Simulation summary

r2SCAN+rVV10 shifted to the HSE06 gap run on triclinic C16H32O4 [P-1] finished: n∞ = 1.57, ion-clamped dielectric constant = 2.48, refractive index n (λ = 589 nm) = 1.59, long-wavelength Δn = 0.056, birefringence Δn at 589 nm = 0.062, νd = 62
r2SCAN shifted to the HSE06 gap run on monoclinic Li2EuGeSe2S2 [C2] finished: n∞ = 2.25, ion-clamped dielectric constant = 5.08, refractive index n (λ = 589 nm) = 2.50, long-wavelength Δn = 0.044, birefringence Δn at 589 nm = 0.052, lowest photon energy with direct absorption coefficient α_dir ≥ 1 μm⁻¹ = 2.06 eV